Calculated properties

formula & symmetry & case & functional & remark & result \\
\hline
a-SiO2 terminated by OH at an areal density of 4.1 nm⁻² & - & band of the Si-H stretch of SiH bonded to Cl and two O (one mode per cell) at the reacting site after the step O-SiHCl2* + H2O → O-SiHCl(OH)* + HCl (earlier: SiHCl3 binds at O-H and loses Cl as HCl), cell area 1.5 nm² & GGA-PBEsol & such values missed their lab check in r2SCAN+rVV10; one small patch, and a learned potential made the glass; the product may have lower forms & band position (harmonic approximation) 2240 1/cm \\
theta-alumina & C2/m & As interstitial, lowest-energy state along the hop path & GGA-PBEsol & a rival form or path lies close; not checked against measurements & lowest of the three principal elastic dipole components, charge -1, Fermi level pinned to the VBM (positive = lattice dilation) 27.7 eV; second-largest principal value of the elastic dipole tensor Pij at q = -1 with the Fermi level at the valence band edge (positive sign for expansion) 30.6 eV; P1 in the -1 charge state for EF = Ev (elastic dipole principal values ordered P1 ≥ P2 ≥ P3, positive for dilatation of the crystal) 40.6 eV \\
germanium & - & substitutional N next to substitutional Si, total spin moment of 1 μB in the 0 charge state and 0 μB in the -1 charge state & HISS & such values missed their lab check & structural relaxation energy of the q = 0 state from the atomic positions of the q = -1 state 0.37 eV; S (q = 0, from the q = -1 geometry) 24; energy of the effective phonon mode at charge 0, 1D configuration coordinate for the 0/-1 transition 15 meV; structural relaxation energy of the q = -1 state from the atomic positions of the q = 0 state 0.34 eV; S (q = -1, from the q = 0 geometry) 22; energy of the effective phonon mode at charge -1, 1D configuration coordinate for the 0/-1 transition 16 meV \\
amorphous In-Ga-Zn oxide (In:Ga:Zn = 10:1:1) & - & In atom (bonded to 6 O; to 5 O without the defect; 3.76 Å from the defect) at interstitial H (charge -1; as a hydroxyl; nearest metals In at 2.6 Å, In at 2.6 Å, In at 2.8 Å, In at 2.9 Å and In at 3.0 Å) & r²SCAN & such values missed their lab check, which had only other elements; a learned potential made the glass; it may ionize in a larger cell; metals trap two of the electrons, and in HSE06 such forms are almost never as stable as charge +1; includes a lasting rearrangement of the glass & ¹¹⁵In C_Q 109 MHz; ηQ 0.71 \\
In diffusion in bulk fcc Cu & - & - & r²SCAN & this method missed its lab check & Em(In_Cu–V_Cu) 0.83 eV \\
an O vacancy with added N near the interface of amorphous Al2O3 on bixbyite In2O3(001) & - & 5.2 Å into the amorphous Al2O3 from interface 1 & HSE & one site in one model; shallow levels aren't counted; the passivant doesn't stay bonded at the defect; includes a wider rearrangement of the stack & stable charge state with the Fermi level at the valence band maximum of bixbyite In2O3 4 e; stable defect charge at EF − E_VBM = Eg in bixbyite In2O3 -1 e \\
gaseous In(OMe) & - & name: methoxoindium & ωB97M-V//ωB97X-D3(BJ) & - & ΔE_relax (cation, neutral geometry → cation geometry) -0.43 eV \\
IGZO & P2/m & substitutional N impurity at the O site, Ga/Zn order: rows, defect charge: +1, spin S: 1, site: O (2 × Ga, 2 × Zn, d_avg = 1.99 Å), approx. point group: Cs & HSE & such values missed their lab check; this charge is never the stable one; not corrected for spin contamination & spin-spin contribution to the zero-field splitting D 36356 MHz; magnitude of the transverse zero-field splitting from dipolar spin-spin coupling alone 791 MHz \\
magnesium oxide & - & substitutional Sn impurity at the Mg site, lowest-energy configuration for each charge state & HSE & not checked against measurements & ΔE_form at ε_vol = -1.5% (hydrostatic), q = +2, EF at VBM 133 meV; ΔE_form at ε_vol = +1.5% (hydrostatic), q = +2, EF at VBM -127 meV; formation enthalpy change of the defect in charge state +2 with -2% equibiaxial strain in the (001) plane, Fermi energy at the valence-band edge 353 meV; formation enthalpy change of the defect in charge state +2 with +2% equibiaxial strain in the (001) plane, Fermi energy at the valence-band edge -171 meV; formation energy change ΔE_form at the VBM for defect charge +2 (uniaxial stress ∥ [110], -1% strain) 122 meV; formation energy change ΔE_form at the VBM for defect charge +2 (uniaxial stress ∥ [110], +1% strain) 35 meV \\
amorphous Si3N4 with 4.3×10¹⁴ cm⁻² NH2 and 4.3×10¹⁴ cm⁻² NH & - & reaction Mo(CO)6 → MoC6O6(NH2)* (in which the surface's Si-N bond parts, with what it took from the surface in brackets) at a full inhibitor layer of butyltrihydroxysilane (bound by Si(nBu)(OH)3 + NH2* → SiC4H11O3* + NH3; 3.4 per nm²), less one molecule per cell,, 1.16 nm² supercell & optB88-vdW//r2SCAN+rVV10 & not checked against measurements; its edge-sharing tetrahedra may be unusually reactive; one patch of a glass that a learned potential made; the reference layer relaxed to a lower form; the slab has a lower form & apparent activation energy relative to the separated reactants 1.12 eV; transition-state energy relative to the adsorbed state 2.23 eV; ΔETS = ETS(with inhibitor) − ETS(without inhibitor), best site on each surface 0.21 eV; reaction energy with the products still adsorbed, referenced to the separated reactants 0.18 eV \\
clean Ru(0001) & - & C atom (bonded to 3 H and C) of intact adsorbed RuCpEt(CO)2, coverage 0.99 × 10¹⁴ cm⁻² & PBEsol ΔSCF on r2SCAN+rVV10 geometries & not checked against measurements; at best metastable, as a reacted form is lower; the hole is probably overscreened in this small cell; a charge-transfer final state, so the main line may lie higher & core-level C 1s binding-energy shift (relative to C bonded to 3 H and C in gaseous RuCpEt(CO)2, after adding the adsorbate-free surface's work function) -0.45 eV \\
elementary step MoF6* + B* ⟶ MoF5* + BF* on B-precovered Mo(110) at 23.2 B per nm² & - & surface cell area 1.12 nm² & rev-vdW-DF2 & this method missed its lab check on clean surfaces' barriers; only an estimate, as no saddle converged; it binds differently on the clean surface; the top lies below the separated reactants or products & ΔEa,app (covered − clean), with gas-phase reference states 0.27 eV \\
α-gold monoselenide & C2/m & structure optimized with r2SCAN, axes chosen so that a > c > b & r²SCAN & without dispersion, so weakly bound layers or chains may lie too far apart & product of bulk resistivity and electron mean free path ρ0λ (constant λ, conductivity averaged over directions) 116 ×10⁻¹⁶ Ω m² \\
Al(acac)Cl* → AlCl* + acac* on the Al/Co-terminated CoAl(110) surface & - & acac: acetylacetonate & rev-vdW-DF2 & this method puts whole depositions too far uphill; the program warned about an electronic state & ΔrE for separately adsorbed species 0.51 eV \\
gas-phase dissociative electron attachment e⁻ + RhCp(cod) → Rh(cod) + Cp⁻ & - & cod: 1,5-cyclooctadiene & PBE0-D3(BJ)//ωB97X-D3(BJ) & not checked against measurements & Eth (thermochemical, 0 K) 2.14 eV \\
a-In-Ga-O (cation ratio In:Ga = 1:1) & - & O atom (neighbours Ga at 1.88 Å (which has 5 O), In at 2.15 Å (5 O), In at 2.16 Å (5 O), In at 2.33 Å (7 O)), pristine, quenched model 1, 1 eV broadening, energies calibrated against the measured ZnO peak & r2SCAN with half a core hole & such values missed their lab check; a learned potential made the glass & oxygen K-edge photoabsorption onset (defined by σ reaching 0.25 Mb) 531.92 eV; O K-edge XAS centroid (528–548 eV) 538.86 eV; oxygen K-edge absorption peak energy (1st of 4 peaks) 534.5 eV; hν at the 2nd of 4 O K-edge absorption maxima 537.3 eV; O K-edge photoabsorption peak location (no. 3 of 4) 541.1 eV; 4th peak energy in O K-XANES (of 4 peaks) 542.6 eV \\
TiO2 (anatase, 8 f.u. cell, 2 Sn in place of Ti) & - & one special quasirandom structure, stress-free, space group C2/m, axes of the ideal anatase cell ordered a ≤ b & GGA-PBEsol & the same calculation in r2SCAN+rVV10 missed its lab check & soft TO mode frequency for E ∥ a 122 1/cm; soft-mode frequency ωs in the b direction 54 1/cm; frequency of the soft mode polarized along c 307 1/cm; ratio of the soft-mode dielectric strength to the ionic permittivity along a 0.58; fractional soft-mode contribution to ε_ion along b 0.15; fractional soft-mode contribution to ε_ion along c 0.37 \\
interstitial-type H defect near the boundary of non-crystalline Al2O3 on non-crystalline InGaZnO4 & - & 4.7 Å from interface 1 in a-InGaZnO4, bonded to 1 O for q = +1 and to 1 In + 1 Zn for q = -1 & r²SCAN & one site in one model; shallow levels aren't counted; includes a wider rearrangement of the stack & stable defect charge from VBM to CBM of amorphous InGaZnO4 1 e \\
Σ3(77-2)/(1 1 10)[1-10] asymmetric tilt boundary of body-centered cubic niobium & - & - & GGA-PBEsol & not checked against measurements & work of separation 4.22 J m⁻² \\
L12 LaPb3 & Pm-3m & r2SCAN structure & GGA-PBEsol & - & ρ₀λ product (constant mean free path approximation) 10.8 ×10⁻¹⁶ Ω m² \\
hafnon (hafnium silicate) & - & H interstitial, charge -1, atom: Hf with 8 O at 2.11 to 2.28 Å, 4.1 Å from the defect & HSE06 ΔSCF on r2SCAN geometries & such values missed their lab check, which had only other elements; the frozen core may make Hf's shifts 10 to 20% too large & Hf 4f BE shift vs. pristine crystal -0.56 eV \\
Sn-doped GaN (P63mc, 6.25% of Ga sites substituted, 2.7×10²¹ cm⁻³) & - & periodically repeated neutral dopants, lattice constants fixed at the undoped r2SCAN values, no SOC & LAK on r2SCAN geometries & the same calculation in HSE06 missed its lab check; the Fermi level is uncertain & Fermi level position above the VBM 4.130 eV; optical band gap widening 1.747 eV \\
Si0.5Ge0.5(100)-(2×1), with one H on each dimer atom & - & etch step H(g) → H (on its neighbour Ge), with the surface's Ge-Ge parted (the first reaction of H• near the Si-Ge back bond of (*Ge)(*Si)SiH2; once the site has reacted with 1 H2), at a site where one Ge atom starts bonded to Si at 2.39, Ge at 2.43, Ge at 2.44, Ge at 2.45 Å, 1.22 nm² cell & r2SCAN+rVV10 & one random arrangement of the alloy & ΔZPE of reaction (separated reactants → product) 0.18 eV \\
zinc oxide & - & substitutional Si impurity at the Zn site next to a Zn monovacancy, charge +2, spin 1, about Cs symmetry, nucleus: Zn with 4 O at 1.93 to 2.01 Å, 2.01 Å from the atom with the most spin, mean of 2 alike & PBEsol on HSE06 geometries & - & ⁶⁷Zn electric quadrupole coupling e²qQ/h 8.61 MHz; Voronoi spin population of the atom 0.021 electrons \\